1. W2Se3S (P21/m), (001) surface: r²SCAN+rVV10 surface energy γ 0.19 J/m^2
2. orthorhombic NaMoO2(PO4) (Fddd), compare: structure: PBEsol against the same structure ΔE (PBEsol) with respect to the trial's reported lower-lying structure 22 meV per atom
3. Pb2LaF7 (I4/m), no spin: r²SCAN calculated energy gap 4.71 eV
4. Tl impurity in Cu at 500 °C and −0.5 GPa: LDA (remark: positive pressure is hydrostatic tension) barrier for the solute jump into a neighboring vacancy 0.317 eV, impurity relaxation volume 11.8 Å^3, jump-rate prefactor 2.20 THz, log₁₀[D_solute/(cm² s⁻¹)] -13.50
5. marcasite-type FeSe2 (Pnnm): r²SCAN+rVV10 net spin moment 0.00 μB per atom
6. orthorhombic Sr2PdAg intermetallic (Amm2): r²SCAN E_form -0.46 eV per atom
7. rhombohedral Zr5C4N (R-3m): r²SCAN E_form -1.22 eV per atom
8. 10^20 cm⁻³ Al-doped 4H-SiC from growth at 2200 °C and anion share 1: HSE06 with charged-cell correction acceptor energy level 0.213 eV